Calculated properties

[GGA-PBEsol] rhombohedral In5PAs3Sb (space group R3m), (11-20)-oriented surface, 4.3 Å thick layer: γ_surf = 0.42 J/m2
[rev-vdW-DF2] GeSb2Se4 (space group R3m), neutral O interstitial, 28-atom cell: maximum atomic displacement in the host lattice = 0.524 angstrom
[rVV10] orthorhombic Pb2SO (space group Pmc21): average nearest-neighbor distance around S (CN = 4) = 2.882 angstrom
[GGA-PBE] theta-Al2O3 (space group C2/m), (100) surface, 11.6 Å film: mean distance to the closest neighbouring atom = 1.803 angstrom, extent of the slab's atomic coordinates along the surface normal = 9.727 angstrom, shortest nearest-neighbor distance = 1.766 angstrom
[r²SCAN] monoclinic Ru2CuAl6 (space group C2/m), (100)-oriented surface, 16.7 Å thick layer: work function = 3.99 eV
[optB88-vdW] monoclinic TiNbSe2Te2 (space group Pm), phosphorus substitutional on selenium (P_Se) (next to 1 Nb and 2 Ti), 1-in-8 replacement: electronic density of states near the Fermi level (within about 0.4 eV) = 0.523 states/eV per atom
[GGA-PBE] SiGe3 (space group P-4m2), P substituting for Si, 1 in 8: calculated width of the largest electronic gap close to EF = 0.328 eV, calculated E_gap (HOMO-LUMO) = 0.000 eV
[r²SCAN+rVV10] monoclinic In6Se5S (space group Cm), two-dimensional crystal, 2-layer: hole eff. mass (directional harmonic avg.) = 2.427 mₑ
[LDA] InSe, Zn substituting for In in a sheet, 1 in 24: total spin magnetic moment of the cell = 1 μB, maximum atom-resolved spin moment = 0.080 μB
[GGA-PBEsol] hexagonal Ti3Si3N8 (space group P-6), aluminum substitutional on titanium (Al_Ti), 1-in-6 replacement (remark: doubtful: the moment doesn't fit the electron count, so bands are partly filled on this k-mesh): total spin magnetic moment of the cell = 0.847 μB, maximum atom-resolved spin moment = 0.122 μB
[MACE-MPA-0 (machine-learned potential)] orthorhombic ZrNbZn2 (space group Amm2): formation enthalpy = -0.12 eV per atom
[LDA] plumbous iodide (PbI2), two-dimensional crystal: EA = 4.00 eV